Computed values

| Compound | Symmetry | Functional | Remark | Calculated band gap [eV] |
|---|---|---|---|---|
| Ti2IBr2Cl | Pmn21 | HSE | - | 2.56 |
| C16H10N4 | P-1 | HSE | - | 2.53 |
| TlMn(PO4)2 | R-3 | HSE | - | 0.00 |
| K2Ce2VS6 | C2/m | HSE | - | 0.26 |
| K2RhOs3O12 | R-3m | HSE | - | 0.07 |
| CsNaCoBr4 | P21/m | r2SCAN+U+rVV10 | - | 3.23 |
| Ba3YRu2O9 | P-3m1 | HSE | - | 0.00 |
| rhodium trifluoride | R-3c | HSE | - | 3.15 |
| Cs2SiS3 | C2/m | HSE | - | 4.07 |
| FeGaF5 | Immm | HSE | - | 3.78 |
| MnZrSnO6 | P42nm | HSE | - | 2.72 |
| MgAg4Al2 | I4/mmm | r²SCAN | - | 0.00 |
| Na2NiCoF8 | Cmmm | HSE | - | 3.56 |
| AcScO2S | P4mm | HSE | - | 4.51 |
| CsNaS | P4/nmm | HSE | - | 3.61 |
| C7H19Cl2N3OPtS | Cc | r2SCAN+rVV10 | - | 3.16 |
| Tl3Zn2SnF9 | P-3m1 | HSE | - | 3.90 |
| Y2BiH3 | C2/m | HSE | - | 0.30 |
| NiP3O9 | P212121 | r2SCAN+U | - | 0.92 |
| Hg3Ga2I2 | P2/m | HSE | - | 0.00 |
| ordered Na0.5Li0.5PrTe2 | P2/m | r2SCAN+rVV10 | 4f levels left out | 1.21 |
| DyNiIn2 | Cmcm | r²SCAN | 4f levels left out | 0.00 |
| In6Bi | R-3 | r²SCAN | - | 0.00 |
| Y3Cr2N6 | C2/m | HSE | - | 0.00 |